Within r²SCAN, YBiRuO6 [P-31c] is found to have a mean spins with what they induce (Ru) of 2.09 μB. SnAg2NaF8 [P2/m] was studied in r²SCAN+rVV10, where its mean spins with what they induce (Ag) equals 0.50 μB.